With r2SCAN+rVV10, we obtain for Tl4HfS4 [P-1] a ρ$_{calc}$ of 7.92 g/cm^3, a ΔE vs. competing phases of -24 meV atom⁻¹ and a cohesive energy per atom of 4.10 eV per atom.
With DFT (r2SCAN), we obtain for PbZr$_3$O$_2$ [P6$_3$/mmc] a ρ$_{calc}$ of 8.91 g/cm^3, a ΔE vs. competing phases of 345 meV atom⁻¹, a cohesive energy per atom of 5.98 eV per atom and an electronic DOS g(E$_F$) of 0.59 per eV per atom.
With DFT-PBEsol, we obtain for Cr$_3$Ir$_2$Au$_2$ [I4/mmm] a ρ$_{calc}$ of 15.78 g/cm^3, a ΔE vs. competing phases of 98 meV atom⁻¹ and an electronic DOS g(E$_F$) of 0.89 per eV per atom.
With r2SCAN+D4, we obtain for TiVO$_4$F·H$_2$O [P1] a ρ$_{calc}$ of 3.25 g/cm^3 and a ΔE vs. competing phases of 85 meV atom⁻¹.
With DFT (LDA), we obtain for Cs2BaSiO4 [C2/m] a ρ$_{calc}$ of 5.35 g/cm^3.
Calculations on Bi$_{26}$ThSe$_{19}$S$_3$ [R3] with vdW-DF-cx yield a ρ$_{calc}$ of 8.31 g/cm^3, a ΔE vs. competing phases of 48 meV atom⁻¹ and an electronic DOS g(E$_F$) of 0.20 per eV per atom.
With HSEsol, we obtain for LiCd$_{15}$Ge$_{15}$BiAs$_{32}$ [P-4] a ρ$_{calc}$ of 5.64 g/cm^3 and a ΔE vs. competing phases of 23 meV atom⁻¹.
Calculations on Y$_5$N$_6$ [I4/mmm] with DFT (r2SCAN) yield a ρ$_{calc}$ of 5.63 g/cm^3, a ΔE vs. competing phases of 162 meV atom⁻¹, a cohesive energy per atom of 6.11 eV per atom and an electronic DOS g(E$_F$) of 0.20 per eV per atom.